DFT results

O18 Sr2 Ta4 Ti3 (P2_1/c) was studied in an optimally tuned hybrid with spin-orbit coupling, where its theoretical bandgap energy equals 5.08 eV.
Within HSEsol, Ge38 I8 Sb7 Ta1 (R3) is found to have a theoretical bandgap energy of 1.26 eV.
Li5 Mn2 Ni3 O10 (P-1) was studied in r²SCAN+U, where its theoretical bandgap energy equals 0.48 eV.
Within r²SCANh, C1 Nb2 O24 P6 Sn1 (R3) is found to have a theoretical bandgap energy of 3.69 eV.